Calculations on an O vacancy near the interface of SiO2 on the ±c polar faces of 4H-SiC (5.0 Å into the amorphous SiO2 from interface 1, the Si face, (0001), of 4H-SiC against SiO2, at a site bonded to 2 Si) with HSE06 (remark: one site in one model; a metastable level; this method missed its lab check) yield a defect level (+2/+1) above E_V of 4H-SiC of 0.58 eV, a +2/+1 transition level below the CBM of 4H-SiC of 2.56 eV, a (+2/+1) charge transition level above the VBM of amorphous SiO2 of 2.94 eV and an E_C − E_t (+2/+1, a-SiO2) of 4.53 eV.